[B1WC] monoclinic C6H4N2O [P2_1/c, No. 14]: calculated minimum direct band gap = 3.609 eV
[B3LYP] monoclinic SiS2 [C2/m, No. 12]: calculated minimum direct band gap = 2.256 eV
[hybrid DFT (HSE06)] NaICl2 [P63/mmc]: calculated minimum direct band gap = 2.655 eV, m_h* (harmonic average over directions) = 1.344 mₑ
[DFT (r2SCAN)] rhombohedral intermetallic Nb2Ru3Sn2 [R3m, No. 160]: calculated minimum direct band gap = 0.924 eV